Calculations on Rb2NaScF6 (Fm-3m, #225) with r2SCAN shifted to the HSE06 gap yield a direct absorption onset at α = 10 μm⁻¹ of 9.60 eV, a coefficient of direct absorption for 589 nm light of 0.00 per μm and an ideal solar cell efficiency for a 0.5 μm thick absorber with direct absorption only of 0.0 %.